Formula & Symmetry & Case & Method & Remark & Substitution energy [eV] \\
\hline
tetradymite-type Bi$_2$Te$_2$Se & R$\bar{3}$m & Hf$_{\mathrm{Bi}}$, 1 of 14 replaced & SG4 & doubtful: it includes the strain energy of another functional's geometry & -1.37 \\